{"formula": "rock salt SrSe", "sg": "Fm-3m, no. 225", "xc": "PBE+D3", "elastic stiffness c33 [GPa]": 108, "elastic stiffness c44 [GPa]": 21.0, "elastic stiffness c66 [GPa]": 21.0}
{"formula": "CuCa2O3", "sg": "Immm, no. 71", "xc": "rev-vdW-DF2", "elastic stiffness c33 [GPa]": 268, "elastic stiffness c44 [GPa]": 104, "elastic stiffness c66 [GPa]": 39.3}
{"formula": "KAl3(SO4)2(OH)6", "sg": "R-3m", "xc": "r²SCAN+D3", "elastic stiffness c33 [GPa]": 78.0, "elastic stiffness c44 [GPa]": 50.4, "elastic stiffness c66 [GPa]": 74.4}
{"formula": "α-NiS", "xc": "DFT-HSE06", "elastic stiffness c33 [GPa]": 184, "elastic stiffness c44 [GPa]": 45.9, "elastic stiffness c66 [GPa]": 55.6}
{"formula": "GdAlO3 perovskite", "sg": "Pnma", "xc": "rev-vdW-DF2", "elastic stiffness c33 [GPa]": 367, "elastic stiffness c44 [GPa]": 136, "elastic stiffness c66 [GPa]": 150}
{"formula": "BaTiSi3O9", "sg": "P-6c2", "xc": "RPBE", "elastic stiffness c33 [GPa]": 194, "elastic stiffness c44 [GPa]": 50.9, "elastic stiffness c66 [GPa]": 55.3}
{"formula": "LaB6", "sg": "Pm-3m, no. 221", "xc": "r²SCAN0", "elastic stiffness c33 [GPa]": 506, "elastic stiffness c44 [GPa]": 93.7, "elastic stiffness c66 [GPa]": 93.7, "lab value": "C44 = 84 GPa (single crystal, 200 K, ultrasonic)"}
{"formula": "AlZr3", "sg": "Pm-3m, no. 221", "xc": "r²SCAN+rVV10", "elastic stiffness c33 [GPa]": 156, "elastic stiffness c44 [GPa]": 81.1, "elastic stiffness c66 [GPa]": 81.1}